Computed values

With r2SCAN, we obtain for Ni3Zn (Pm-3m) an interband ε2 (0.5 eV) of 52, an interband ε2 (0.75 eV) of 67, an interband ε2 (1 eV) of 70, an interband ε2 (1.25 eV) of 36, an interband ε2 (1.5 eV) of 23 and an interband ε2 (2 eV) of 19.

With r2SCAN, we obtain for Y$_2$Pt$_4$CuSb$_3$ (P$\bar{4}$m2) a resistivity times mean free path along worst axis of 31.1 ×10⁻¹⁶ Ω m².